Computed values

compound & space group & method & remark & AlN–AlAs mixing energy (Fm$\bar{3}$m endmembers as reference) [meV atom⁻¹] \\
\hline
Al4As3N & Pm-3m & PET-OMAD-S (machine-learned potential) & doubtful: the cell and its end members may not have kept one structure & 512.2 \\